When intermetallic MoAg [No. 65] (-2% biaxial strain in the (100) plane) is calculated with PBE (remark: without LO-TO splitting), the highest zone-center phonon frequency is 203 cm-1.
When the tungsten platinum silicide W$_{3}$PtSi$_{5}$ [No. 44] is calculated with PBEsol (remark: doubtful: it includes the strain energy of another functional's geometry), the formation energy is -0.23 eV/atom.